First-principles data

Compound  Symmetry  Functional  Formation energy [eV/atom]
hexagonal ScAuGa  P-6m2  PBEsol  -0.78